formula & symmetry & system & functional & remark & result \\
\hline
Rb2MnBr4 & Fmmm & -1% uniaxial strain along [001] & SevenNet-l3i5 (machine-learned potential) & - & ΔE vs. the undeformed cell 0.291 meV per atom; uniaxial normal stress (compression negative) -0.264 GPa \\
CoPtCu5 & Cm & +2% biaxial strain in the (001) plane, other dimensions held & EAM (force field) & - & ΔE vs. the undeformed cell 8.927 meV per atom; mean in-plane normal stress in the tension-positive convention 5.582 GPa \\
YSc2Pd3 & P4/mmm & -0.8% biaxial strain in the (001) plane & GGA-PBEsol & doubtful & ΔE vs. the undeformed cell 1.512 meV per atom \\
Ba2Ir3O8 & C2/m & -1.2% biaxial strain in the (001) plane & GGA-PBEsol & - & ΔE vs. the undeformed cell 2.415 meV per atom; mean in-plane normal stress in the tension-positive convention -1.876 GPa \\
K2ZrTiO6 & Cm & -0.8% uniaxial strain along [100] & r²SCAN & - & ΔE vs. the undeformed cell 0.282 meV per atom; uniaxial normal stress (compression negative) -0.849 GPa \\
Ba2RhPdSn4 & Amm2 & +3% biaxial strain in the (100) plane & r²SCAN & - & ΔE vs. the undeformed cell 10.13 meV per atom; mean in-plane normal stress in the tension-positive convention 1.997 GPa \\
BaCF & C2/m & +4.5% shear strain between [100] and [010] & PET-MAD-S 1.6 (machine-learned potential) & - & ΔE vs. the undeformed cell 3.464 meV per atom; shear stress component 1.087 GPa \\
ordered Zr0.75Ti0.25Se2 & Cmmm & -1.5% uniaxial strain along [010] & GFN1-xTB (tight binding) & - & ΔE vs. the undeformed cell 2.023 meV per atom; uniaxial normal stress (compression negative) -1.768 GPa \\
Sr2AgHgBi2 & P3m1 & -1.5% biaxial strain in the (0001) plane & MACE-MPA-0 (machine-learned potential) & - & ΔE vs. the undeformed cell 2.007 meV per atom; mean in-plane normal stress in the tension-positive convention -0.695 GPa \\
ordered Hf0.5Ti0.5Si2 & F222 & +1.2% biaxial strain in the (001) plane & r²SCAN & doubtful & ΔE vs. the undeformed cell 4.096 meV per atom \\
inverse spinel Mg2TiO4 & Imma & -1.5% biaxial strain in the (001) plane & GGA-PBEsol & - & ΔE vs. the undeformed cell 3.437 meV per atom; mean in-plane normal stress in the tension-positive convention -3.300 GPa \\
LiLa2O3H & Immm & +3% shear strain between [100] and [010] & PET-OMat-S (machine-learned potential) & - & ΔE vs. the undeformed cell 1.772 meV per atom; shear stress component 1.543 GPa \\